First-principles data

[HSE06+BSE] BN [F-43m], +2.4% biaxial strain in the (110) plane, other dimensions held: n_BSE(589 nm) = 2.262 [measured: unstrained BN (cubic, F-43m): refractive index = 2.12]
[HSE06+BSE] orthorhombic Be2PN3 [Cmc2_1], under uniaxial strain of +1.5% in the [001] direction, other dimensions fixed: n_BSE(589 nm) = 2.188
[HSE06+BSE] rhombohedral ordered Cd0.5Zn0.5Al2O4 [R3m]: n_BSE(589 nm) = 1.863
[HSE06+BSE] tetragonal CaRb2Cl2I2 [I4/mmm], external pressure of 4.5 GPa: n_BSE(589 nm) = 1.978
[HSE06+BSE] tetragonal AlN [P4_2/mnm]: n_BSE(589 nm) = 2.155 [measured: AlN (P63mc): refractive index = 2.15 (at 413.3 nm)]
[HSE06+BSE] chalcopyrite MgSiN2, under biaxial strain of +2% in the (001) plane: n_BSE(589 nm) = 2.166
[HSE06+BSE] cubic Ca3MgO4 [P-43m], cell parameters taken from MgCd3O4: n_BSE(589 nm) = 1.926
[G0W0+BSE] trigonal Sr3SSe2 [P-3m1]: n_BSE(589 nm) = 2.247
[HSE06+BSE] trigonal Ca3S2Se [P-3m1]: n_BSE(589 nm) = 2.469
[G0W0+BSE] rhombohedral GaAg2NaCl6 [R3], cell parameters taken from NaAg2InCl6: n_BSE(589 nm) = 1.903
[G0W0+BSE] rhombohedral ScGaO3 [R3c]: n_BSE(589 nm) = 2.132
[HSE06+BSE] gamma-Si3N4 [Fd-3m], +1.6% uniaxial strain along [001]: n_BSE(589 nm) = 2.266 [measured: unstrained Si3N4 (amorphous): refractive index = 2.05 (infrared)]
[HSE06+BSE] RbLi2SeCl [I4mm]: n_BSE(589 nm) = 2.025
[HSE06+BSE] cubic Y2CaO4 [Fd-3m]: n_BSE(589 nm) = 1.978
[HSE06+BSE] monoclinic ordered Al1.5Ga0.5O3 [Pc], uniaxial strain ∥ [010]: +2%: n_BSE(589 nm) = 1.925
[HSE06+BSE] LaYO3 [P-3m1], 2 + 2 superlattice: n_BSE(589 nm) = 2.153